{"formula": "Ta(110) with its terrace covered by 0.8 Cl per nm²", "case": "etch step *TaOCl + *Cl → TaOCl2(g) (the Ta is an adatom, and takes Cl from the terrace), 1.23 nm² supercell", "xc": "r²SCAN+rVV10", "Bader charge of the reacting Cl atom at the transition state [e]": -0.71}